First-principles data

Task: estimate the DFT (LDA) result for a (110)-oriented surface of ZrCuTlSe3 (space group Cmcm) (7.4 Å film).
Answer: conduction band minimum below the vacuum level 4.19 eV

Task: estimate the DFT-HSE06 result for a (010)-oriented surface of Cd3LiCsO4 (space group Cm) (3.7 Å film).
Answer: conduction band minimum below the vacuum level 1.58 eV

Task: estimate the WC result for a (100)-oriented surface of NaRbO (space group P4/nmm) (4.0 Å film).
Answer: conduction band minimum below the vacuum level 1.15 eV

Task: estimate the DFT-HSE06 result for the (010) surface of Pb7S5Se2 (space group P-1) (8.5 Å film).
Answer: conduction band minimum below the vacuum level 3.64 eV

Q: What does WC give for the (001) surface of HfTe2Cl2 (space group C2/m) (12.9 Å film)?
A: The conduction band minimum below the vacuum level is 4.66 eV.

Task: estimate the TM result for an isolated sheet of CdPSe2S (space group C2/m) (1 layer).
Answer: conduction band minimum below the vacuum level 3.95 eV

Task: estimate the DFT-HSE06 result for a (110)-oriented surface of CoCaNaH6 (space group F-43m) (7.3 Å film).
Answer: conduction band minimum below the vacuum level 2.06 eV

Q: What does DFT-HSE06 give for a (10-11)-oriented film of rubidium hexachlorohafnate (Rb2HfCl6) (about 12 Å thick ({111} on the underlying cubic axes))?
A: The conduction band minimum below the vacuum level is 2.26 eV.